Simulation summary

Ag6TeS2 [C2/c]
functional: r2SCAN meta-GGA
calculated smallest same-k valence-to-conduction gap with SOC: 0.64 eV

BaAuTeF [P4/nmm]
functional: r2SCAN+rVV10
calculated smallest same-k valence-to-conduction gap with SOC: 0.83 eV